First-principles data

## hydroxylated monoclinic HfO2(-111), with 2.3 terminal OH and 2.3 bridging OH per nm², C atom (bonded to 2 H, C and S) of intact adsorbed EtSH, coverage 0.76 per nm²
r²SCAN+rVV10 results
r(C-H): 1.09 angstrom
length of the C–C bond: 1.52 angstrom
r(C-S): 1.83 angstrom
height z (z = 0 at the top heavy atom of the adsorbate-free surface): 1.6 angstrom

## electron-attachment-induced fragmentation of vapor-phase SF3 into SF2⁻ and neutral F
B2GP-PLYP-D3(BJ)//ωB97X-D3(BJ) results
remark: not checked against measurements
thermochemical threshold at 0 K: 0.84 eV